DFT results

U2N3I3 in Pm by r²SCAN+rVV10 (remark: doubtful) → computed band gap 0.00 eV
Nb4Al in Fmmm, No. 69, uniaxial [001] strain of +1.5%, laterally clamped by SCAN+rVV10 → computed band gap 0.00 eV
Y2AgCd in P4/mmm, No. 123 by HSE06 → computed band gap 0.00 eV
C2N2S2Se in Pnma by evGW0@PBEsol → computed band gap 4.31 eV